tetragonal NbRhPt₂ (space group P4/mmm) by r2SCAN meta-GGA => colour CIELAB (L*) 82, colour CIELAB (a*) 2, colour CIELAB (b*) -1, colour CIELAB (C*) 2